Computed values

| Formula | Symmetry | Theory | Result |
|---|---|---|---|
| Be$_2$CdZnS$_4$ | P3m1 | GGA-PBEsol | electron band mass 0.29 mₑ |
| SrCaTi$_2$O$_6$ | R3 | GGA-PBEsol | ⟨ε$_∞$⟩ 4.731; long-wavelength index of refraction (isotropic average) 2.175; Δn (n$_e$ − n$_o$) -0.232 |
| SrYSi | P4/nmm | GGA-PBEsol | density of states N(E) averaged over approximately E$_F$ ± 0.2 eV 1.081 states/eV per atom; G$_{VRH}$ 18.31 GPa; Young's modulus (Voigt–Reuss–Hill average) 47.88 GPa; elastic modulus C$_{11}$ 76.64 GPa; elastic modulus C$_{12}$ 6.79 GPa; elastic modulus C$_{13}$ 36.09 GPa |
| Co3Al | Pm-3m | OFR2 | net magnetic moment μ 1.00 Bohr magnetons per atom |